Simulation summary

Task: estimate the r2SCAN meta-GGA result for Rh5B2 (C2/c, No. 15).
Answer: energy of formation -0.2 eV per atom

Task: estimate the r²SCAN+U result for CoF4 (I4/mmm, No. 139) (remark: the magnetic order is undecided).
Answer: largest atomic moment 2.37 μB, magnetisation 0.00 T, size of the spin polarisation at Fermi level 0.0 % and lead of parallel spins over the best other order -1 meV per magnetic atom

Q: What does DFT (PBE) give for Y2MgCrO6 (P21/c)?
A: The largest atomic moment is 1.66 μB, the magnetisation is 0.21 T, the size of the spin polarisation at Fermi level is 100 % and the lead of parallel spins over the best other order is 29 meV per magnetic atom.

Task: estimate the r2SCAN meta-GGA result for Ti2SBr2 (C2/m, No. 12).
Answer: volume 22 Å³ per atom

Task: estimate the G0W0 with the Bethe-Salpeter equation (from r²SCAN) result for AlCl3 (C2/m, No. 12).
Answer: calculated optical gap by G0W0 and the Bethe-Salpeter equation 6.95 eV, energy of the lowest direct exciton by G0W0 and the Bethe-Salpeter equation 7.04 eV and calculated binding energy of the exciton that the optical gap counts 1.41 eV

Q: What does HSE06 hybrid DFT give for AuAgI2 (P3221, No. 154)?
A: The calculated least direct gap is 3.25 eV.

Q: What does r2SCAN meta-GGA give for Li10Ti2Ag7 (I4/mmm)?
A: The density is 4.97 g/cm³, the cohesive energy is 2.49 eV/atom and the states at Fermi level is 0.375 per eV per atom.

Q: What does r2SCAN meta-GGA give for LaKGeS4 (P21, No. 4)?
A: The shear modulus is 13 GPa and the Young's modulus is 32 GPa.